When MgZn2S2Se (I4mm) is calculated with PET-OMAD-S (machine-learned potential), the volume per atom is 18.4 Å^3/atom.
We ran r2SCAN meta-GGA on YScN2 (C2) (-1% biaxial strain in the (010) plane) and found that its volume per atom is 12.9 Å^3/atom.